Calculated properties

HfSF₂ in P4/mmm, neutral F-site vacancy, 32-atom simulation cell by r²SCAN => cell spin magnetic moment 1 μB, maximum local spin moment 0.072 μB
Rb2MnS2 in Ibam, Ba substituting for Rb, 25% Ba by r²SCAN => cell spin magnetic moment 9 μB, maximum local spin moment 4.014 μB
indium(I) iodide in Cmcm, (0 0 1) facet, t_film = 9.3 Å by HSE06@PBE => calculated bandgap energy 2.33 eV
o-hafnium dioxide in Pca2₁, (1 0 0) facet, t_film = 13.2 Å by PW91 (remark: doubtful: it includes the strain energy of another functional's geometry) => E_surf 1.23 J/m²
vanadium nickel telluride (VNi₃Te₈) in C2/m, freestanding sheet, 2L by r2SCAN+rVV10 => net magnetization 0.16 μ_B/atom
LiNH₂O₃ in P2₁/c, freestanding sheet, 2L by rev-vdW-DF2 => IP 5.85 eV
PbCdSnTe₂Se in Cm by PBEsol => crystal density 7.369 g cm⁻³, mean distance to the closest neighbouring atom 2.942 Å, lattice parameter along the a axis 18.73 Å, b lattice parameter 4.373 Å, unit-cell edge length c 8.740 Å, interaxial angle β in the conventional cell 103.4 deg
β-gallium(III) nitride, (1 1 0) facet, t_film = 11.0 Å by PBE0@PBE => IP 6.95 eV; vs expt.: GaN (P63mc): ionisation energy = 7.5 eV (p-type; sum of electron affinity and band gap)
titanium tantalum cobalt silicide (TiTaCo₂Si₂) in Pmn2₁, (1 0 0) facet, t_film = 7.3 Å by PBEsol => E_surf 3.16 J/m²
Ta₂NbC₂Si in I4mm, (1 1 0) facet, t_film = 6.6 Å by PBE => density of electronic states g(E) within roughly 0.2 eV on either side of the Fermi level 0.512 states/eV per atom
manganese dibromide, Li replacing Mn in a sheet, 8.33% Li doping by PBE => height difference Δz between the highest and lowest atoms 3.054 Å, average of the 6 shortest interatomic distances from the doping site 2.751 Å, per-atom area change ΔA/A0 -0.938 %
Hf₂CN in R3̄m by PET-OMat-S (machine-learned potential) => mean atomic volume 12.1 Å^3/atom